Calculated properties

Crystal  System  Method  Remark  Result
free-standing 2H-MoTe2 monolayer with C replacing one Te atom and a neighbouring Te atom missing from the same plane  -  DFT-HSE06  such values missed their lab check  (+/0) thermodynamic transition level above the valence band edge 0.00 eV; (+/0) thermodynamic transition level below the conduction band edge 1.57 eV; vacuum-aligned ε(+1/0) -5.22 eV; (0/−) thermodynamic transition level above the valence band edge 0.92 eV; (0/−) thermodynamic transition level below the conduction band edge 0.65 eV; vacuum-aligned ε(0/-1) -4.30 eV
regular Si-O bond near the interface of SiO2 on the polar faces of Al0.25Ga0.75N  1.6 Å into the amorphous SiO2 from interface 1, the metal face, (0001), of Al0.25Ga0.75N against SiO2, total charge 0, reaction: Si-O + H2O → Si-OH + H-O  HISS + transition-state theory with a kT/h prefactor  one path at one site in one model; may include a change elsewhere in the stack; not checked against measurements  zero-point-corrected log10 of the reverse reaction rate in s⁻¹ at 125 °C -27.0; zero-point-corrected log10 of the reverse reaction rate in s⁻¹ at 400 °C -10.4